r²SCAN gives CsTaCl6 [F-43m] a formation energy from the elements of -1.85 eV per atom. As measured, CsTaCl6 (phase not stated) has a formation enthalpy of -1410 kJ/mol (single crystal, 298 K).
LDA gives CuCd2AlTe4 [No. 121] a formation energy from the elements of -0.32 eV per atom.
r²SCAN+rVV10 gives Al4As3Sb [I-42m] (remark: doubtful: it includes the strain energy of another functional's geometry) a formation energy from the elements of -0.49 eV per atom.
optB88-vdW gives C6H9BrN2Se2 [C2/c] (remark: doubtful: it includes the strain energy of another functional's geometry) a formation energy from the elements of -0.01 eV per atom.
mBEEF gives C26H12S8 [No. 2] (remark: doubtful: it includes the strain energy of another functional's geometry) a formation energy from the elements of 0.07 eV per atom.
GGA-PBEsol gives V3Ir3Ge2Si [No. 189] a formation energy from the elements of -0.43 eV per atom.
optPBE-vdW gives Ba4ZnAg2Al [No. 5] (remark: doubtful: it includes the strain energy of another functional's geometry) a formation energy from the elements of -0.27 eV per atom.
HSE06 gives Al3NAs2 [No. 156] (remark: doubtful: it includes the strain energy of another functional's geometry) a formation energy from the elements of -0.52 eV per atom.